Simulation summary

1. C4H8BNaO4 in C2/c: r²SCAN+rVV10 energy above the ground-state hull 188 meV per atom, cohesive energy 4.60 eV atom⁻¹, density 1.65 g/cm3
2. CaCuSb (calcium copper antimonide) in P63/mmc: r²SCAN average phonon frequency ⟨ω⟩ 133 cm^-1, Debye temperature from the first moment of the phonon density of states 255 K, max. phononic bandgap width 0 cm^-1, zero-point vibrational energy 24.8 meV per atom, specific heat at constant volume at 298 K 0.319 J g⁻¹ K⁻¹
3. SrBi2O4 (strontium bismuth oxide) in C2/m: r²SCAN+rVV10 vibrational free energy at 50 K 48 meV per atom, vibrational free energy at 100 K 45 meV per atom, vibrational free energy at 200 K 29 meV per atom, vibrational free energy at 298 K 3 meV per atom, vibrational free energy at 600 K -113 meV per atom, vibrational free energy at 1000 K -324 meV per atom
4. SrCaMgSbP in Cmc21, temperature: 600 K: r²SCAN+rVV10 κL along a 2.2 W/mK, phonon thermal conductivity along b 1.2 W/mK, lattice part of the thermal conductivity along c 1.3 W/mK